Computed values

compound & space group & case & functional & result \\
\hline
Ca2O9P2Ti & No. 9 & - & r2SCAN shifted to the HSE06 gap & energy at which direct absorption first reaches 1 per micrometre 4.64 eV; theoretical blueshift of the absorption onset from the bandgap 0.02 eV; energy at which direct absorption first reaches 10 per micrometre 5.03 eV; optical absorption coefficient for vertical transitions at a wavelength of 589 nm 0.00 per μm; theoretical maximum power conversion efficiency of a 0.5 μm thick solar cell from direct absorption 0.0 % \\
Ru4Ta3V & No. 47 & - & DFT-r2SCAN & NN Ta–Ru separation 2.62 angstrom; NN V–Ru separation 2.71 angstrom \\
HfAsS & Immm & - & DFT-r2SCAN & reflectivity (450 nm) 43 %; reflectivity (550 nm) 44 %; reflectivity (633 nm) 40 %; reflectivity (650 nm) 39 % \\
Ca2PdRhSn4 & No. 38 & tin-119 Mössbauer spectra & DFT-r2SCAN & site-averaged isomer shift δ_IS (CaSnO3 or SnO2 reference) 1.97 mm/s \\
AlLaNPd & No. 129 & - & DFT-r2SCAN & 400–700 nm absorption cross section per volume of a sphere in water in the small-particle limit 21 μm²/μm³; 700–1350 nm absorption cross section per volume of a sphere in water in the small-particle limit 15 μm²/μm³ \\
F12Fr2LiMn3 & No. 148 & - & r2SCAN+U & Mn magnetic moment 3.27 μB \\
Ca3Al2Ge2 & Immm & - & DFT-r2SCAN & CIELAB lightness L* 73; CIE 1976 a* coordinate 0.00; colour coordinate b* 0.00; chroma C* 0.00 \\
Cu3LaO12Rh4 & No. 204 & - & r2SCAN+U & La 5d orbital occupancy per atom 1.1; occupied La 5d band centre relative to E_F -4.26 eV; La 4f orbital occupancy per atom 0.2; occupied La 4f band centre relative to E_F -2.90 eV; Cu 3d orbital occupancy per atom 9.2; occupied Cu 3d band centre relative to E_F -3.80 eV \\
Ag3Cs4F12K & No. 139 & - & DFT-r2SCAN & ΔE to next VB (same spin) 0.00 eV \\
Pd8SbSe2 & No. 12 & - & DFT-r2SCAN & mean imaginary dielectric constant ε₂ due to interband transitions at wavelengths of 800 to 2500 nm 51 \\
ordered InSe0.5S0.5 & No. 160 & - & r2SCAN+rVV10 & formation energy from the elements -0.6 eV atom⁻¹ \\
BiO4Zr & No. 65 & - & DFT-r2SCAN & O 2p orbital occupancy per atom 4.9; occupied O 2p band centre relative to E_F -3.64 eV \\
AuIn2S & No. 166 & - & DFT-r2SCAN & unscreened intraband plasma energy 5.30 eV; lowest of the three principal unscreened plasma energies 5.17 eV; lowest plasmon excitation energy 12.36 eV; negative of the ratio of the real to the imaginary part of the permittivity at 633 nm 0.44; solar absorptance α_s (opaque) 37 %; light transmittance τ_v of a 10 nm layer 25 % \\
ZnMnCr4S8 & F-43m & - & DFT-r2SCAN & S 3p orbital occupancy per atom 4.8; sulfur 3p band centre (filled states only, valence band top at zero) -3.16 eV \\
C16H19BrN2O & No. 2 & - & r2SCAN+rVV10 & O-site V_zz -14.9 ×10²¹ V/m²; EFG asymmetry (O) 0.26; unsigned quadrupole coupling constant (QCC) of O 9.25 MHz; highest O NQR frequency 2.74 MHz; Br-site V_zz 78.2 ×10²¹ V/m²; EFG asymmetry (Br) 0.08 \\
Al2Au8In & No. 12 & - & DFT-r2SCAN & Al 3p orbital occupancy per atom 2.5; occupied Al 3p band centre relative to E_F -4.66 eV \\